crystal  functional  spontaneous emission lifetime [ns]
OV⁰ with C at a back site in 3C-SiC strained by (−1%, −1%, 0%)  ΔSCF r²SCAN with transition dipole from the orbitals  23.8